Calculations on the Ag-Mg pair (Ag_Zn–Mg_Zn) in wurtzite zinc(II) oxide [P63mc] (charge +1, spin 1, about C1 symmetry, nucleus: Ag with 4 O at 2.08 to 2.13 Å, part of the defect and with the most spin) with HSE06 (remark: transition-metal guests' couplings missed their lab check; the orbital term is left out, and may be large) yield a ¹⁰⁷Ag dipolar hyperfine coupling T (A∥ = a_iso + 2T) of -4.32 MHz.
Calculations on Si-site Ag in β-silicon nitride (charge 0, spin 3/2, about Cs symmetry, nucleus: Ag with 4 N at 1.97 to 2.05 Å, part of the defect, 1.97 Å from the atom with the most spin) with DD-PBE0 on HSE06 geometries (remark: transition-metal guests' couplings missed their lab check; the orbital term is left out, and may be large) yield a ¹⁰⁷Ag dipolar hyperfine coupling T (A∥ = a_iso + 2T) of -6.21 MHz.